gas-phase ligand substitution of TiCl<sub>4</sub> with SiH<sub>3</sub>N(CH<sub>3</sub>)<sub>2</sub>, giving Ti(N(CH<sub>3</sub>)<sub>2</sub>)Cl<sub>3</sub> and releasing SiH<sub>3</sub>Cl
functional: PBE0-D3(BJ)//ωB97X-D3(BJ)
remark: not checked against measurements
activation enthalpy at 298 K (from separated reactants, singlet path): 27.1 kJ/mol

amorphous In-Zn mixed oxide with a molar In-to-Zn ratio of 5:1, H atom (of a hydroxyl; nearest O at 0.987 and 1.83 Å; its O has In at 2.25 Å (which has 6 O), In at 2.25 Å (6 O), In at 2.45 Å (5 O)) at an O vacancy holding two H (charge +2; as one H on metal and a hydroxyl; the missing O was bonded to 3 In; nearest metals In at 2.1 Å, In at 2.1 Å, In at 2.3 Å, In at 3.4 Å and In at 3.6 Å)
functional: r²SCAN
remark: such values missed their lab check, which had only other elements; a learned potential made the glass; includes a lasting rearrangement of the glass
quadrupole coupling C_Q of ²H: 0.232 MHz
field-gradient asymmetry η: 0.08